ZrTiSe4 (P21/m) / PW91 / calculated direct band gap: 0.341 eV
Ti₂MnCdO₆ (R3̄, No. 148), R3̄ ordering, 100% unlike pairs / SevenNet-l3i5 (machine-learned potential) / bulk modulus B: 149 GPa
silver / GGA-PBE / Fermi velocity averaged over the Fermi surface: 13.87 10⁵ m/s / G_Hill: 27.57 GPa / E_Hill: 75.19 GPa / elastic constant C11: 111.6 GPa / elastic constant C12: 81.93 GPa / elastic constant C44: 41.70 GPa [experiment: shear modulus 28 GPa (fcc), Young's modulus 79 GPa (polycrystal, 291 K, worked, static or longitudinal vibrations), C11 124 GPa (single crystal, 300 K), C12 90 GPa (fcc, single crystal), C44 43.7 GPa (single crystal, 293 K, isothermal)]
Cu₂CaO₂ (I4₁/amd, No. 141), uniaxially strained by -1.6% along [110] / r2SCAN meta-GGA / average volume per atom: 13 Å3/atom